crystal & system & functional & remark & result \\
\hline
a-InGaZnO4 at a low density of 5.53 g/cm³ & Ga atom (bonded to 4 O at 1.81 to 1.90 Å), non-defective cell, melt-quench realization 8 & HSE06 on r2SCAN geometries & such values missed their lab check; a learned potential made the glass & C_Q(⁷¹Ga) 19.5 MHz \\
aqueous cleavage of the B-O bond of [B(OH)2F-OSiH3]⁻ (a cluster model of borosilicate glass) by acid hydrolysis with H3O⁺ & explicit solvation by 3 extra waters, 1 molar etchant, dissociative channel & DLPNO-CCSD(T)/CBS//B3LYP-D4 plus ωB97M-V/SMD solvation & this method missed its lab check; the change with temperature is unreliable & log10 of the pseudo-first-order Eyring rate constant per bond in s⁻¹ at 80 °C and 1 mol/L etchant 7.8; log10 of the pseudo-first-order Eyring rate constant per bond in s⁻¹ at 160 °C and 1 mol/L etchant 7.2 \\
gallium monoarsenide & Te dopant on an As site (TeAs), charge state +1, free-carrier scattering neglected, defect concentration 1 × 10²⁰ cm⁻³, T = 300 K, RTA & PBEsol (partly with r2SCAN force constants) + T-matrix and Boltzmann transport & the same calculation in r2SCAN missed its lab check on dopants that give free carriers; the defect's scattering is probably a little low & phonon frequency at 50% thermal conductivity accumulation 1.4 THz; phonon mean free path at 50% cumulative thermal conductivity 220 nm \\
sixfold-coordinated site on GaF3(01-12) & reaction Ga(acac)* + 2 F* → Ga vacancy + GaF2(acac)(g) at a top Ga atom (originally bonded to 6 F), simulation cell with a 2.01 nm² cross-section parallel to the surface & RPBE//r2SCAN+rVV10 & not checked against measurements & energy change on desorption of the etch product 1.50 eV \\